compound & space group & case & theory & result \\
\hline
Al₄PAs₃ & Amm2, #38 & carbon substituting for arsenic (site 2 of 2), doped with 8.33% carbon & DFT-PBEsol & lattice constant a 3.920 Å; b-axis length 7.852 Å; unit-cell edge length c 11.08 Å; average of the 4 shortest interatomic distances from the doping site 1.993 Å; volumetric strain based on volume per atom -4.043 % \\
SiSn & P-6m2 & - & SevenNet-l3i5 (machine-learned potential) & cell volume per atom 28.2 Å3/atom \\
GeSi₉ & I4̄, #82 & - & GFN1-xTB (tight binding) & calculated maximum gap around the Fermi energy 0.498 eV; calculated occupied-unoccupied gap 0.498 eV \\
ThSiO4 & - & (110) film, about 13 Å thick & DFT-PBEsol & lattice constant a 6.302 Å; b-axis length 10.08 Å; mean nearest-neighbour distance 1.758 Å; vertical distance between the top and bottom atoms 11.90 Å \\
CsCl & - & (110)-oriented slab, thickness of about 14 Å, with substitution of the outermost Cl by F & DFT-PBEsol & calculated lowest direct bandgap 3.706 eV \\
TiSi₂ & - & (001)-oriented slab, thickness of about 11 Å, with substitution of the outermost Ti by Hf & SCAN & workfunction 3.58 eV \\
HfW(110) slab & Pm3̄m, #221 & d_slab = 9.3 Å & DFT-PBEsol & mean nearest-neighbour distance 2.757 Å; film thickness t from the outermost nuclear positions 6.995 Å; minimum atomic pair distance r_min 2.739 Å \\
PdNi(100) slab & Pmmn, #59 & d_slab = 6.7 Å & vdW-DF-cx & density of states within about 0.2 eV of the Fermi energy 1.864 states/eV per atom; spin polarization near E_F -76.51 %; highest spin moment of any atom 0.891 μ_B \\